S-As-Si glass (27 at.% As and 18 at.% Si, balance S) was studied in r2SCAN+D3 (remark: a learned potential made the glass), where its per-atom formation energy equals -0.363 eV atom⁻¹.
Within r2SCAN with HSE06's shift, amorphous As26Ge18Se56 (remark: a learned potential made the glass; this method failed a lab check: Tauc gap, between like materials) is found to have a computed Tauc-plot optical bandgap of 1.43 eV.
SiC19 glass (3.450 g/cm3) was studied in r2SCAN+rVV10 (remark: a learned potential made the glass), where its Young's modulus (Y) equals 842 GPa, its average number of nearest neighbors per atom equals 3.96, its mean bond distance equals 1.571 Å, its energy of formation ΔE_f equals 0.595 eV atom⁻¹ and its calculated pressure equals 19 GPa.
non-crystalline Co-Fe-Ta (36 at.% Fe and 14 at.% Ta, balance Co) was studied in r2SCAN (remark: a learned potential made the glass), where its mass density ρ_m equals 10.16 g/cc, its average number of nearest neighbors per atom equals 12.7, its mean bond distance equals 2.603 Å and its energy of formation ΔE_f equals 0.0650 eV atom⁻¹.
Within r2SCAN+rVV10, lead titanium tellurium oxide glass (Ti/(Pb+Ti+Te) = 0.44, Te/(Pb+Ti+Te) = 0.06) (remark: a learned potential made the glass) is found to have a mass density ρ_m of 6.605 g/cc, a Young's modulus (Y) of 46.1 GPa, a mean number of nearest neighbours around a cation of 5.23, a mean bond distance of 2.210 Å and an energy of formation ΔE_f of -2.35 eV atom⁻¹.
zinc germanium tungsten indium oxide glass (Ge/(Zn+Ge+W+In) = 0.3, W/(Zn+Ge+W+In) = 0.2, In/(Zn+Ge+W+In) = 0.05) was studied in r2SCAN (remark: a learned potential made the glass), where its static dielectric constant ε_0 equals 11.3.
Within r2SCAN, SiBON glass (21 at.% Si, 17.2 at.% B, 49.4 at.% O and 12.3 at.% N) (remark: a learned potential made the glass) is found to have a static dielectric constant ε_0 of 3.98.
aluminum lanthanum tantalum silicon oxide glass (La/(Al+La+Ta+Si) = 0.31, Ta/(Al+La+Ta+Si) = 0.2, Si/(Al+La+Ta+Si) = 0.14) was studied in r2SCAN (remark: a learned potential made the glass), where its per-atom formation energy equals -3.279 eV atom⁻¹.
Within r2SCAN+rVV10, C:H glass (29 at.% H, 2.306 g/cm3) (remark: a learned potential made the glass) is found to have a Young's modulus (Y) of 294 GPa, an average number of nearest neighbors per atom of 3.40, a mean bond distance of 1.474 Å, an energy of formation ΔE_f of 0.287 eV atom⁻¹ and a calculated pressure of 11 GPa.
amorphous La44Si36Pb20 oxide was studied in r2SCAN with HSE06's shift (remark: a learned potential made the glass), where its computed Tauc-plot optical bandgap equals 4.09 eV and its index of refraction (n) for 633 nm light equals 1.955.
Within r2SCAN, silicon yttrium aluminum oxide glass (Y/(Si+Y+Al) = 0.38, Al/(Si+Y+Al) = 0.12) (remark: a learned potential made the glass) is found to have a static dielectric constant ε_0 of 9.22.
lutetium tantalum hafnium oxide glass (Ta/(Lu+Ta+Hf) = 0.32, Hf/(Lu+Ta+Hf) = 0.18) was studied in r2SCAN (remark: a learned potential made the glass), where its static dielectric constant ε_0 equals 16.5.